r²SCAN gives Li₂MgPb in Fm-3m, cubic a modulus of rigidity of 21.4 GPa, a modulus of elasticity of 52.6 GPa, a Poisson coefficient of 0.23, a ρ of 5.26 g/cm3, an inverse volume compressibility of 32.8 GPa and a universal anisotropy index (5G_V/GR + KV/KR − 6) of 5.6.
r2SCAN+rVV10 gives AlCl₃ in C2/m, monoclinic a modulus of rigidity of 14.4 GPa, a modulus of elasticity of 36.0 GPa, a Poisson coefficient of 0.25, a ρ of 2.51 g/cm3, an inverse volume compressibility of 19.8 GPa and a universal anisotropy index (5G_V/GR + KV/KR − 6) of 4.6. Measurements on AlCl3 (C2/m) find a density of 2.48 g/cm³ (monoclinic, calculated from unit cell).
r²SCAN predicts that YPt₅Ge in P4/mmm, tetragonal has a modulus of rigidity of 71.2 GPa, a modulus of elasticity of 190 GPa, a Poisson coefficient of 0.34, a ρ of 15.9 g/cm3, an inverse volume compressibility of 193 GPa and a universal anisotropy index (5G_V/GR + KV/KR − 6) of 0.36.
r²SCAN gives Ba₂PdPtSn₄ in Amm2, orthorhombic a modulus of rigidity of 19.8 GPa, a modulus of elasticity of 53.1 GPa, a Poisson coefficient of 0.34, a ρ of 7.88 g/cm3, an inverse volume compressibility of 53.4 GPa and a universal anisotropy index (5G_V/GR + KV/KR − 6) of 2.1.
r²SCAN predicts that ordered ScGa₁.₅Al₁.₅ in Pmmm, orthorhombic has a modulus of rigidity of 66.5 GPa, a modulus of elasticity of 160 GPa, a Poisson coefficient of 0.20, a ρ of 4.69 g/cm3, an inverse volume compressibility of 89.5 GPa and a universal anisotropy index (5G_V/GR + KV/KR − 6) of 0.02.
r²SCAN predicts that Nb₂FePdSn₂ in I-42d, tetragonal has a modulus of rigidity of 68.1 GPa, a modulus of elasticity of 179 GPa, a Poisson coefficient of 0.31, a ρ of 8.64 g/cm3, an inverse volume compressibility of 160 GPa and a universal anisotropy index (5G_V/GR + KV/KR − 6) of 0.04.
r2SCAN+rVV10 gives C₁₃H₁₂N₂O in P-1, triclinic a modulus of rigidity of 6.0 GPa, a modulus of elasticity of 15.6 GPa, a Poisson coefficient of 0.31, a ρ of 1.43 g/cm3, an inverse volume compressibility of 13.1 GPa and a universal anisotropy index (5G_V/GR + KV/KR − 6) of 2.2.
r²SCAN gives In₂Ga in I4/mcm, tetragonal a modulus of rigidity of 4.6 GPa, a modulus of elasticity of 13.4 GPa, a Poisson coefficient of 0.45, a ρ of 6.96 g/cm3, an inverse volume compressibility of 45.8 GPa and a universal anisotropy index (5G_V/GR + KV/KR − 6) of 0.14.
r²SCAN gives ScMg₄Zn₅ in P4/mmm, tetragonal a modulus of rigidity of 30.4 GPa, a modulus of elasticity of 78.2 GPa, a Poisson coefficient of 0.29, a ρ of 4.44 g/cm3, an inverse volume compressibility of 61.3 GPa and a universal anisotropy index (5G_V/GR + KV/KR − 6) of 4.0.
r²SCAN gives Ba5Si4 in C2/m a modulus of rigidity of 17.7 GPa, a modulus of elasticity of 44.3 GPa, a Poisson coefficient of 0.25, a ρ of 4.39 g/cm3, an inverse volume compressibility of 26.8 GPa and a universal anisotropy index (5G_V/GR + KV/KR − 6) of 1.8.
r2SCAN+rVV10 predicts that Au₃TiTe₄ in P-43m, cubic has a modulus of rigidity of 12.6 GPa, a modulus of elasticity of 32.6 GPa, a Poisson coefficient of 0.30, a ρ of 8.26 g/cm3, an inverse volume compressibility of 27.0 GPa and a universal anisotropy index (5G_V/GR + KV/KR − 6) of 0.00.
r²SCAN gives La₃Rh₂In₄ in P-6, hexagonal a modulus of rigidity of 27.5 GPa, a modulus of elasticity of 73.7 GPa, a Poisson coefficient of 0.34, a ρ of 8.01 g/cm3, an inverse volume compressibility of 76.3 GPa and a universal anisotropy index (5G_V/GR + KV/KR − 6) of 0.90.
r2SCAN+rVV10 gives AgS₂O₆F₂ in P-1, triclinic a modulus of rigidity of 10.0 GPa, a modulus of elasticity of 25.8 GPa, a Poisson coefficient of 0.29, a ρ of 3.29 g/cm3, an inverse volume compressibility of 19.2 GPa and a universal anisotropy index (5G_V/GR + KV/KR − 6) of 2.6.
r2SCAN+U gives MnTaO₄ in C2/m, monoclinic a modulus of rigidity of 65.5 GPa, a modulus of elasticity of 175 GPa, a Poisson coefficient of 0.33, a ρ of 6.48 g/cm3, an inverse volume compressibility of 172 GPa and a universal anisotropy index (5G_V/GR + KV/KR − 6) of 1.2.
r²SCAN predicts that Sr₃Mg₇Zn₂ in R-3m, rhombohedral has a modulus of rigidity of 19.1 GPa, a modulus of elasticity of 47.7 GPa, a Poisson coefficient of 0.25, a ρ of 2.82 g/cm3, an inverse volume compressibility of 31.3 GPa and a universal anisotropy index (5G_V/GR + KV/KR − 6) of 0.17.
r²SCAN predicts that ordered ScPdGa₀.₅Al₁.₅ in Cm, monoclinic has a modulus of rigidity of 58.0 GPa, a modulus of elasticity of 149 GPa, a Poisson coefficient of 0.28, a ρ of 5.50 g/cm3, an inverse volume compressibility of 114 GPa and a universal anisotropy index (5G_V/GR + KV/KR − 6) of 0.60.
r2SCAN+rVV10 predicts that Ta₂RuTe₄ in P-1, triclinic has a modulus of rigidity of 19.6 GPa, a modulus of elasticity of 51.4 GPa, a Poisson coefficient of 0.31, a ρ of 8.80 g/cm3, an inverse volume compressibility of 44.8 GPa and a universal anisotropy index (5G_V/GR + KV/KR − 6) of 3.7.
r²SCAN gives Pd3PtB in Immm a modulus of rigidity of 41.1 GPa, a modulus of elasticity of 115 GPa, a Poisson coefficient of 0.40, a ρ of 12.7 g/cm3, an inverse volume compressibility of 190 GPa and a universal anisotropy index (5G_V/GR + KV/KR − 6) of 0.50.
r2SCAN+rVV10 predicts that AgCuAl₂Te₄ in I-4, tetragonal has a modulus of rigidity of 21.5 GPa, a modulus of elasticity of 57.0 GPa, a Poisson coefficient of 0.33, a ρ of 5.34 g/cm3, an inverse volume compressibility of 54.4 GPa and a universal anisotropy index (5G_V/GR + KV/KR − 6) of 0.71.
r²SCAN gives BaPd₂Ga₅ in Immm, orthorhombic a modulus of rigidity of 37.2 GPa, a modulus of elasticity of 94.3 GPa, a Poisson coefficient of 0.27, a ρ of 7.34 g/cm3, an inverse volume compressibility of 66.8 GPa and a universal anisotropy index (5G_V/GR + KV/KR − 6) of 0.18.
r²SCAN gives BaAl₂(P₂O₇)₂ in P-1, triclinic a modulus of rigidity of 59.3 GPa, a modulus of elasticity of 139 GPa, a Poisson coefficient of 0.17, a ρ of 3.36 g/cm3, an inverse volume compressibility of 67.1 GPa and a universal anisotropy index (5G_V/GR + KV/KR − 6) of 0.31.
r²SCAN gives La₅Au₃Al₁₇ in I4mm, tetragonal a modulus of rigidity of 47.6 GPa, a modulus of elasticity of 120 GPa, a Poisson coefficient of 0.26, a ρ of 5.52 g/cm3, an inverse volume compressibility of 83.3 GPa and a universal anisotropy index (5G_V/GR + KV/KR − 6) of 0.26.
r²SCAN predicts that Ta₂Ru₅SiB₂ in P4/mbm, tetragonal has a modulus of rigidity of 168 GPa, a modulus of elasticity of 426 GPa, a Poisson coefficient of 0.27, a ρ of 12.2 g/cm3, an inverse volume compressibility of 308 GPa and a universal anisotropy index (5G_V/GR + KV/KR − 6) of 0.03.
r²SCAN gives Sc5RhPd4 in P4/mmm a modulus of rigidity of 38.8 GPa, a modulus of elasticity of 106 GPa, a Poisson coefficient of 0.36, a ρ of 7.11 g/cm3, an inverse volume compressibility of 127 GPa and a universal anisotropy index (5G_V/GR + KV/KR − 6) of 0.43.